Computed values

hexagonal CdS(11-20)/SrNiF6(10-10) was studied in r²SCAN+rVV10 with HSE06 band edges, where its valence band discontinuity ΔE_v (positive if higher in CdS) equals 3.08 eV and its conduction band discontinuity ΔE_c (positive if higher in CdS) equals 1.44 eV.
Within r²SCAN+rVV10, BaCl2(001) on PbCl2(001) is found to have a work of separation of 0.748 J m-2, a minimum atom–atom distance between film and substrate of 3.04 Å and a dipole-induced potential shift at the interface of 0.0457 eV.
Within r2SCAN, Sc5Ti3Mo2B14C3 [P3m1] is found to have a modulus of rigidity of 212 GPa and an elastic modulus (E) of 488 GPa.
tetragonal ThMnGeO [P4/nmm, No. 129] was studied in r2SCAN, where its net magnetization equals 0.00 μ_B/atom.